Simulation summary

Calculations on the (10-10) La3Ir2PtSn3 surface (P-62m, hexagonal) (6.5 Å thick film) with r²SCAN+SOC (remark: doubtful: it includes the strain energy of another functional's geometry) yield a surface energy of 1.12 J/m2. Calculations on the (0 1 0) InGaAl3Sb5 surface (Imm2, orthorhombic) (8.8 Å thick film) with DFT (PBEsol) yield a surface energy of 0.57 J/m2.